First-principles data

- Sc<sub>4</sub>YLa<sub>3</sub>Sb<sub>4</sub> (space group I4mm): SevenNet-l3i5 (machine-learned potential) formation energy -0.90 eV atom⁻¹
- MoTaSe<sub>2</sub>Te<sub>2</sub> (space group P3m1): rVV10 (remark: without LO-TO splitting) highest phonon wavenumber at q = 0 (without LO–TO splitting) 292 cm^-1
- BeCdSe<sub>2</sub> (space group Cm): r2SCAN meta-GGA directionally averaged hole effective mass (harmonic mean) 0.376 m_0, G<sub>Hill</sub> 28.46 GPa, Young's modulus E in the Hill approximation 74.25 GPa, ν<sub>VRH</sub> 0.305, longitudinal sound velocity v<sub>l</sub> (polycrystalline) 4.418 km s⁻¹
- HfKF<sub>5</sub> (space group Immm): BLYP+U bulk modulus K 26 GPa
- Ni<sub>10</sub>PtFe (space group C2/m), -0.8% [010] uniaxial strain: r2SCAN meta-GGA calculated VBM–CBM gap 0.00 eV
- FeNiPt8 (space group P2/m): GGA-PBEsol formation energy -0.07 eV atom⁻¹
- Mg<sub>3</sub>GeS<sub>4</sub> (space group I-42m): r2SCAN meta-GGA lowest zone-center optical phonon frequency (negative if imaginary) 83.49 cm^-1, mean clamped-ion dielectric constant 4.958, static refractive index n(0) averaged over directions 2.227, birefringence (n<sub>e</sub> − n<sub>o</sub>) -0.055
- In<sub>3</sub>Ni<sub>3</sub>Rh<sub>3</sub>Sc<sub>2</sub>Y (space group Imm2): GGA-PBEsol formation energy -0.57 eV atom⁻¹
- Ti2SnO6 (space group Ima2): r2SCAN meta-GGA (remark: doubtful: two programs disagree under PBEsol) volume 18.3 Å³ per atom
- AlNiCo<sub>2</sub> (space group P4/mmm), at 3 gigapascals: EAM (force field) (remark: doubtful: it relaxed to a cell whose proportions differ from the given one's by over 8%; without LO-TO splitting) highest phonon wavenumber at q = 0 (without LO–TO splitting) 345 cm^-1
- CdCa<sub>2</sub>O<sub>3</sub> (space group Immm): HSE06 hybrid DFT volume 14.4 Å³ per atom
- AlGa<sub>2</sub>ScN<sub>4</sub> (space group Cmmm): GW (G0W0 from r2SCAN) calculated minimum direct band gap 1.638 eV